First-principles data

Calculations on a Ga atom (bonded to 5 O; 2.98 Å from the defect) at an O vacancy (charge +2; the missing O was bonded to 1 In and 2 Ga; nearest metals Ga at 2.1 Å, In at 2.2 Å, Ga at 2.4 Å, Zn at 3.0 Å and Ga at 3.0 Å) in amorphous InGaZnO4 (cooled at 270 K/ps) with DFT-r2SCAN (remark: such values missed their lab check; a learned potential made the glass; includes a lasting rearrangement of the glass) yield a quadrupole interaction constant C_Q of the ⁷¹Ga nucleus of 6.5 MHz and a quadrupolar asymmetry of 0.83.